1. Ir in Fm-3m, jump of one solute Hf atom into a neighboring Ir vacancy, 2.72 Å jump with fractional vector 0, 0.5, 0.5: PBEsol + a wind-force scattering model (remark: the same calculation in r2SCAN missed its lab check; its sign is often wrong in transition metals) wind effective charge–resistivity product K for current along the hop direction (negative if the atom is pushed with the electrons) 82 μΩ·cm
2. Ru in P63/mmc, jump of one solute Ir atom into a neighboring Ru vacancy, 2.64 Å jump with fractional vector 0.33, 0.67, 0.5: LAK + a wind-force scattering model (remark: the same calculation in r2SCAN missed its lab check; its sign is often wrong in transition metals) wind effective charge–resistivity product K for current along the hop direction (negative if the atom is pushed with the electrons) 102 μΩ·cm
3. gold in Fm-3m, Re solute–vacancy exchange jump into a neighboring Au site, 2.92 Å jump with fractional vector 0, 0.5, 0.5: RPBE + a wind-force scattering model (remark: the same calculation in r2SCAN missed its lab check; the functionals differ widely; not relaxed in its magnetic state; may depend on the cell's size) wind effective charge–resistivity product K for current along the hop direction (negative if the atom is pushed with the electrons) -387 μΩ·cm